{"formula": "a-HfO2 (6.7 OH/nm²)", "case": "MoCl5 adsorbed on a full inhibitor layer of bis(dimethylamino)dimethylsilane (bound by SiMe2(NMe2)2 + H* → SiC4H12N* + C2H7N; 1.7 per nm²), less one molecule per cell,, 1.19 nm² surface unit cell", "xc": "optB88-vdW//r2SCAN+rVV10", "remark": "not checked against measurements; its electronic state is in doubt; one patch of a glass that a learned potential made", "molecular adsorption energy (negative if bound) [eV]": -1.05}
{"formula": "W(110) (clean surface)", "case": "Mo(CO)6 adsorbed on a full inhibitor layer of 1-octanethiol (bound by OctSH → C8H17S* + ½ H2; 6.1 per nm²), less one molecule per cell,, 1.48 nm² surface unit cell", "xc": "rev-vdW-DF2//r2SCAN+rVV10", "remark": "not checked against measurements", "molecular adsorption energy (negative if bound) [eV]": -0.19}
{"formula": "Ru(0001) (clean surface)", "case": "reaction [C2H3O2]* + HfCp2Me2 → Me* + [C2H3O2]Hf(C5H5)2Me* (HfCp2Me2 = bis(cyclopentadienyl)dimethylhafnium) at a full inhibitor layer of acetic acid (bound by AcOH → C2H3O2* + ½ H2; 7.6 per nm²), 1.57 nm² periodic slab, gas held at 10 Pa", "xc": "transition-state theory on r2SCAN+rVV10", "remark": "not checked against measurements; from a constrained structure, not a true saddle; with estimated vibrations", "Arrhenius activation energy of the reaction from the adsorbed state (250 °C) [eV]": 4.41, "log10 of the prefactor of the reaction from the adsorbed state in s⁻¹ (250 °C)": 10.6, "log10 of the rate constant of the reaction from the adsorbed state in s⁻¹ (250 °C)": -31.9, "log10 of the reaction probability per collision (250 °C)": -46.3}
{"formula": "bare TiN(100) surface", "case": "reaction [C4H9S]* + NiCp2 → C5H5* + [C4H9S]Ni(C5H5) (NiCp2 = bis(cyclopentadienyl)nickel) at a full inhibitor layer of butanethiol (bound by BuSH → C4H9S* + ½ H2; 5.6 per nm²), 1.78 nm² periodic slab, gas held at 10 Pa", "xc": "transition-state theory on optB88-vdW//r2SCAN+rVV10", "remark": "not checked against measurements; from a constrained structure, not a true saddle; the final products' energy is unknown; the reference layer relaxed to a lower form; with estimated vibrations", "log10 of the net rate per site in s⁻¹, ignoring competing reactions (150 °C)": -58.7, "log10 of the net rate per site in s⁻¹, ignoring competing reactions (250 °C)": -47.4, "log10 of the net rate per site in s⁻¹, ignoring competing reactions (350 °C)": -39.8}